compound & space group & functional & remark & largest atomic magnetic moment [μB] & magnetization [T] & abs((N_↑ − N_↓)/(N_↑ + N_↓)) at E$_{F}$ [%] & energetic preference for ferromagnetism over the lowest-lying alternative ordering [meV per magnetic atom] \\
\hline
lead manganite & P1 & r2SCAN+rVV10 & the magnetic order is undecided & 2.81 & 0.20 & 1 & -6 \\